Computed values

I41md NbP(101) on P63/mmc AlTi4N3(0001) was studied in r2SCAN+rVV10, where its work of separation equals 4.66 J/m², its shortest distance across equals 2.20 Å and its contact potential equals 0.587 eV. Within r2SCAN+rVV10 with HSE06 band edges, a MgSe(100)/Ge(100) heterostructure is found to have a valence offset (film less substrate) of -1.89 eV and a conduction offset (film less substrate) of -0.0290 eV. Within r2SCAN+rVV10, KF(100) grown on cubic SrZrO3(100) is found to have a work of separation of 0.800 J/m², a shortest distance across of 2.27 Å and an interface dipole of -2.58 eV. Within r2SCAN+rVV10 with HSE06 band edges, a SrS(100)/RuSe2(100) heterostructure is found to have a valence offset (film less substrate) of -0.249 eV and a conduction offset (film less substrate) of 1.94 eV. Within r2SCAN with hybrid band edges, the GaN/amorphous Al0.6Ta0.4O1.9 interface (remark: a learned potential made the glass; this method failed a lab check: barrier for electrons) is found to have an electron barrier of 2.06 eV. Co2FeGa(111) grown on hexagonal BN(0001) was studied in r2SCAN+rVV10 (remark: this method failed a lab check: work of separation), where its work of separation equals 0.586 J/m². Within r2SCAN+rVV10 with HSE06 band edges, a RbO(001)/MgO(100) heterostructure is found to have a valence offset (film less substrate) of 4.49 eV and a conduction offset (film less substrate) of 1.29 eV. Within r2SCAN+rVV10 with HSE06 band edges, a Cu2CdGeSe4(103)/CuGaSe2(103) heterostructure is found to have a valence offset (film less substrate) of 0.0488 eV and a conduction offset (film less substrate) of -0.487 eV. Ca(111) deposited on Ti2N(111) (anti-rutile structure) was studied in r2SCAN+rVV10, where its work of separation equals 1.46 J/m², its work of adhesion (at most twice the metal's surface energy) equals 1.12 J/m², its contact angle equals 0 degrees and its spacing equals 2.55 Å. PrOI(001) grown on tetragonal BaTiO3(100), fit 2 was studied in r2SCAN+rVV10, where its work of separation equals 0.299 J/m², its shortest distance across equals 3.27 Å and its interface dipole equals -0.187 eV. Pbcn CaNb2O6(100) on P-4m2 AlGaAs2(112) [zincblende (110)] was studied in r2SCAN+rVV10, where its work of separation equals 0.607 J/m², its shortest distance across equals 1.78 Å and its interface dipole equals -2.53 eV. WSSe on MoSSe was studied in r2SCAN+rVV10, where its binding energy equals 17.8 meV/Å², its spacing equals 3.58 Å and its interface dipole equals -0.0220 eV. La3Mg7Ga4 (C2/m) was studied in r2SCAN, where its volume equals 23.9 Å³/atom. Within r2SCAN+rVV10, Fe2B(101) grown on PtCoO2(01-12) is found to have a work of separation of 2.85 J/m², a shortest distance across of 1.48 Å and a contact potential of -0.772 eV. monolayer CdBr2 stacked on monolayer ZrSeS was studied in r2SCAN+rVV10 with HSE06 band edges (remark: this method failed a lab check: barrier for holes), where its hole barrier from the lower sheet into the upper equals 1.63 eV. Within r2SCAN+rVV10 with HSE06 band edges, AuZn(110)/MgH2(110) (remark: this method failed a lab check: a barrier's change between two metals on one substrate) is found to have an electron barrier of 1.82 eV and a hole barrier of 3.06 eV.